Calculated properties

[r²SCAN+rVV10] AlCl3 on clean NiO(100), adsorbed as the whole molecule, 0.73 per square nanometre (remark: no Hubbard U): min. d(Cl–Ni), adsorbate Cl to surface Ni = 2.45 Å, min. d(Al–O), adsorbate Al to surface O = 1.78 Å, largest Δr(Al–Cl) upon adsorption = 0.091 Å
[rev-vdW-DF2] atomic Cl adsorbed on Ni-terminated δ-Ni2Si(100) (axes b < a < c): minimum bond length from adsorbed-species chlorine to surface nickel = 2.29 Å
[r²SCAN+rVV10] HCl/Ni(100), clean surface, adsorbed as the whole molecule, 1.04 per square nanometre (remark: at best metastable, as a reacted form is lower in r2SCAN+rVV10): min. d(Cl–Ni), adsorbate Cl to surface Ni = 2.33 Å, largest Δr(Cl–H) upon adsorption = 0.021 Å